Calculated properties

## MnNbAs2 (P-3m1), (10-10) surface, 6.2 Å film
PBEsol results
density of states within about 0.2 eV of the Fermi level: 0.558 states/eV per atom
spin polarisation near the Fermi level: -21.71 %
largest spin moment on one atom: 3.544 μB

## (0 1 0)-oriented Mo$_2$W$_3$ surface (Fmmm, No. 69), thickness t = 8.9 Å
PBEsol results
density of states within about 0.2 eV of the Fermi level: 0.840 states/eV per atom

## Au$_6$Cu (R-3m, No. 166)
PBEsol results
density of states within about 0.2 eV of the Fermi level: 0.291 states/eV per atom

## TiRuNiAl (P4mm), (110) surface, 6.4 Å film
r2SCAN results
density of states within about 0.2 eV of the Fermi level: 0.444 states/eV per atom